According to HSE06, tetragonal PdNi4 (I4/m) (remark: doubtful: it relaxed to a cell whose proportions differ from the given one's by over 8%) has a cell volume per atom of 12.3 Å³ per atom.
At the RPA@r²SCAN level, hexagonal KGaSi (P-6m2) shows a heat of formation of -0.14 eV atom⁻¹.
According to SevenNet-0 (machine-learned potential), monoclinic ordered Ba1.5Sr0.5CdSb2 (Cm) has a cell volume per atom of 37.4 Å³ per atom.
At the PET-MAD-S 1.6 (machine-learned potential) level, trigonal Pt3Cd2 (P-3m1) shows an incompressibility of 156 GPa.